First-principles data

- Mn5AuS8 (space group F-43m): r2SCAN Mn 3d partial density of states at the Fermi level per eV per Mn atom 0.46, Au 5d partial density of states at the Fermi level per eV per Au atom 0.22, S 3p partial density of states at the Fermi level per eV per S atom 0.43
- Na₅Y₄Si₄O₁₆F (space group I-4): r2SCAN VB1–VB2 splitting 0.00 eV
- CaAu₂S₂ (space group I4₁/amd): r2SCAN Ca-site Vzz -0.55 ×10²¹ V/m², (Vxx − Vyy)/Vzz at the Ca site 0.00, magnitude of the Ca quadrupole coupling constant 0.538 MHz, frequency of the uppermost Ca NQR line 0.115 MHz, S-site Vzz -7.46 ×10²¹ V/m², (Vxx − Vyy)/Vzz at the S site 0.39
- ordered LaGa₀.₇₅Al₀.₂₅ (space group Pmm2): r2SCAN shear modulus G 21.2 GPa, E-modulus 55.4 GPa, Poisson's ratio ν 0.30, calculated density 5.78 g/cm³, bulk modulus 46.9 GPa, universal anisotropy index (5G_V/GR + KV/KR − 6) 3.0
- TlCeS2Cl (space group P21/m): r2SCAN+rVV10 effective hole mass parallel to a 0.58 m_0, m*h,b 1.2 m_0, effective hole mass along the ab-plane normal 17 m_0
- Zr9Ni11 (space group I4/m): r2SCAN average QTAIM charge of Zr 1.48 e, average QTAIM charge of Ni -1.21 e
- NdMo2SbO9 (space group C2/c): r2SCAN (remark: 4f levels left out) E above hull 0.0 meV/atom, calculated density 4.64 g/cm³, heat of formation with spin-orbit effects included -2.370 eV per atom
- ScNbNi₂Sn₂ (space group R3m): r2SCAN + spin-orbit coupling electronic band gap at the r2SCAN+SOC level 0.51 eV
- Hf₆IrSn (space group R-3): r2SCAN Hf 5d partial density of states at the Fermi level per eV per Hf atom 0.62, Ir 5d partial density of states at the Fermi level per eV per Ir atom 0.25, Sn 5s partial density of states at the Fermi level per eV per Sn atom 0.021, Sn 5p partial density of states at the Fermi level per eV per Sn atom 0.11
- Yb2(CN2)3 (space group R-3c): r2SCAN modulus of the Yb atomic spin moment with SO coupling 0.78 μ_B, total spin moment (SOC included) 1.82 μB per formula unit
- C₅H₅BrN₂ (space group P2₁/c): r2SCAN+rVV10 enthalpy of formation -0.04 eV per atom
- CaLaCo4Si2 (space group P-6m2): r2SCAN Drude plasma frequency 3.30 eV, root-mean-square Fermi velocity 3.53 ×10⁵ m/s, bulk resistivity × electron mean free path 20.3 ×10⁻¹⁶ Ω m², lowest plasma frequency ωp 1.40 eV, Drude plasma energy (maximum over directions) 3.92 eV, ρλ product along the best axis 15.8 ×10⁻¹⁶ Ω m²
- SmIrSb (space group Pnma): r2SCAN average QTAIM charge of Sm 1.58 e, average QTAIM charge of Ir -1.48 e, average QTAIM charge of Sb -0.10 e
- La₄Au₃Ga (space group Pmm2): r2SCAN perceptual lightness L* 81, CIELAB a* (+ red, − green) -3, CIE 1976 b* coordinate 10, CIELAB chroma 10
- Ta₃W₃B₄ (space group Amm2): r2SCAN (remark: metallic, and in good metals electrons carry most of the heat) Pugh's ratio B/G 1.45, longitudinal wave velocity 6.21 km s⁻¹, transverse elastic wave velocity vt 3.72 km s⁻¹, vm 4.12 km s⁻¹, Debye temperature θD 536 K, minimum lattice thermal conductivity κ_min 1.5 W/(m K)
- Ba6TlSb2I3 (space group C2/m): r2SCAN+rVV10 E above hull 41 meV/atom, cohesion energy 3.58 eV per atom, calculated density 5.06 g/cm³, heat of formation with spin-orbit effects included -1.449 eV per atom